Calculated properties

RS-DDH gives ZnBr3 (C2) a theoretical energy band gap of 4.27 eV. DFT (r2SCAN) predicts that In₃Ru (P4₂/mnm) (+1.5% biaxial strain in the (110) plane, other dimensions held) has a theoretical energy band gap of 0.40 eV. hybrid DFT (HSE06) predicts that Cu2NiAl3 (P4/mmm) has a theoretical energy band gap of 0.00 eV. HSE12 predicts that ilmenite-type ZnSiO3 (R-3) (-1% biaxial strain in the (10-10) plane) has a theoretical energy band gap of 6.60 eV. hybrid DFT (HSE06) predicts that SnNiRu₂Si₂ (P4/mmm) has a theoretical energy band gap of 0.00 eV. DFT (PBEsol) predicts that HfCrF₆ (I4/mmm) (at 9 GPa) has a theoretical energy band gap of 0.00 eV. HSE06+D3(BJ) predicts that C₉H₃Cl₂NO₂S (C2/c) has a theoretical energy band gap of 3.70 eV. PBEsol+DMFT gives MgCoTi₂ (F4̄3m) (on the lattice of Mn2CoMg) a theoretical energy band gap of 0.00 eV. HSEsol predicts that BiAu₂Sr₂ (Cmmm) has a theoretical energy band gap of 0.00 eV. DFT (r2SCAN) gives MoTa₂O₈ (Cmm2) (+0.8% biaxial strain in the (100) plane) a theoretical energy band gap of 1.57 eV. hybrid DFT (HSE06) predicts that Ge₅Se₃Te₂ (C2/m) (at 1.5 GPa) has a theoretical energy band gap of 0.40 eV. TASK predicts that MnMgSe₂ (P4̄m2) (+2% biaxial strain in the (001) plane, other dimensions held) has a theoretical energy band gap of 2.99 eV. hybrid DFT (HSE06) predicts that Li₅NBr₂ (Immm) (+3% biaxial strain in the (001) plane) has a theoretical energy band gap of 3.15 eV. DFT (PBEsol) gives NbTaLa₂O₈ (C2) (-0.8% biaxial strain in the (100) plane) a theoretical energy band gap of 3.68 eV. DFT (r2SCAN) gives In₃Al₉N₂ (P3̄m1) (on the lattice of Sc9In3N2) a theoretical energy band gap of 0.00 eV. DFT (r2SCAN) gives A15 SnV₃ (-1.5% biaxial strain in the (111) plane, other dimensions held) a theoretical energy band gap of 0.00 eV. When unstrained SnV3 (A15, Pm-3n) is measured, the band gap is 0 eV (a metal, no gap).